Computed values

Compound	Case	Theory	Remark	Result
H-transfer step from adsorbed CHCF2 to the Ir(100) surface, CHCF2* → CCF2* + H*	-	harmonic transition-state theory on optB88-vdW//rev-vdW-DF2	the same calculation in rev-vdW-DF2 missed its lab check on barriers; the saddle has no imaginary mode on a rigid slab	log10(k1/s⁻¹), forward step, T = 200 °C 5.7; log10(k1/s⁻¹), forward step, T = 300 °C 7.0; log10(k1/s⁻¹), forward step, T = 400 °C 7.9; log10 of the backward rate constant in site⁻¹ s⁻¹ at 300 °C and unit coverages 4.2
the reaction CH3OH* → CH3* + OH* on Mo(110) precovered with 2.3 (Cp) per nm²	1.75 nm² cell	harmonic transition-state theory on RPBE//rev-vdW-DF2	the reactant is unbound in this method, so this means little	log10(k1/s⁻¹), forward step, T = 200 °C 5.0; log10(k1/s⁻¹), forward step, T = 300 °C 6.6; log10(k1/s⁻¹), forward step, T = 400 °C 7.8
surface reaction Ru(chd)(CO)3* -> Ru(cyclo[CH2CHCHCHCHCH])(CO)3* + H* on the (0001) surface of Ru precovered with 3.8 CO per nm²	1.59 nm² cell, chd: 1,3-cyclohexadiene	harmonic transition-state theory on r²SCAN+rVV10//rev-vdW-DF2	the same calculation in rev-vdW-DF2 missed its lab check on clean surfaces' barriers; may be too fast, as any rise to the separated fragments isn't counted	log10(k1/s⁻¹), forward step, T = 200 °C 3.4; log10(k1/s⁻¹), forward step, T = 300 °C 5.3; log10(k1/s⁻¹), forward step, T = 400 °C 6.6; log10 of the reactive sticking probability at 300 °C, assuming no blocking by the layer 0.0
step SiI2CH3* → CH3* + SiI2* on the (131) surface of C54-TiSi2 (a < b < c) with Si/Ti termination	-	harmonic transition-state theory on RPBE//rev-vdW-DF2	only an estimate, as no saddle converged	log10(k1/s⁻¹), forward step, T = 200 °C -0.8; log10(k1/s⁻¹), forward step, T = 300 °C 1.7; log10(k1/s⁻¹), forward step, T = 400 °C 3.4; log10 of the backward rate constant in site⁻¹ s⁻¹ at 300 °C and unit coverages 7.7
Al(Me-amd) dissociation on Cu(111) (Al(Me-amd)* → Al* + Me-amd*)	Me-amd: N,N'-dimethylacetamidinate	harmonic transition-state theory on RPBE//rev-vdW-DF2	DFT didn't follow the whole path	log10(k1/s⁻¹), forward step, T = 200 °C -12.7; log10(k1/s⁻¹), forward step, T = 300 °C -8.5; log10(k1/s⁻¹), forward step, T = 400 °C -5.6; log10 of the backward rate constant in site⁻¹ s⁻¹ at 300 °C and unit coverages 11.2
O-transfer step from adsorbed CO2 to the Rh(100) surface, CO2* → CO* + O*	-	harmonic transition-state theory on r²SCAN+rVV10//rev-vdW-DF2	the same calculation in rev-vdW-DF2 missed its lab check on barriers	log10(k1/s⁻¹), forward step, T = 200 °C 9.4; log10(k1/s⁻¹), forward step, T = 300 °C 10.1; log10(k1/s⁻¹), forward step, T = 400 °C 10.6; log10 of the backward rate constant in site⁻¹ s⁻¹ at 300 °C and unit coverages 2.8; log10 of the reactive sticking probability at 300 °C -0.2
decomposition of SiH2Cl2* to SiH2Cl* + Cl* over silicon-terminated Mo3Si(110) with preadsorbed iodine (5.9 atoms/nm²)	surface cell area 1.35 nm²	harmonic transition-state theory on r²SCAN+rVV10//rev-vdW-DF2	the same calculation in rev-vdW-DF2 missed its lab check on clean surfaces' barriers; an adsorbed state may be short-lived; the saddle has no imaginary mode on a rigid slab; the layer rearranges into a higher form than its reference, and a lower one may exist; DFT didn't follow the whole path	log10(k1/s⁻¹), forward step, T = 200 °C -10.1; log10(k1/s⁻¹), forward step, T = 300 °C -6.5; log10(k1/s⁻¹), forward step, T = 400 °C -3.9
reaction Ni(CH2CHCH2)(Cp)* → Ni(Cp)* + CH2CHCH2* on Ni/Si-terminated NiSi(111) precovered with 2.6 Si per nm²	surface cell area 1.16 nm²	harmonic transition-state theory on r²SCAN+rVV10//rev-vdW-DF2	the same calculation in rev-vdW-DF2 missed its lab check on clean surfaces' barriers; may be too fast, as any rise to the separated fragments isn't counted	log10(k1/s⁻¹), forward step, T = 200 °C 9.4; log10(k1/s⁻¹), forward step, T = 300 °C 10.1; log10(k1/s⁻¹), forward step, T = 400 °C 10.6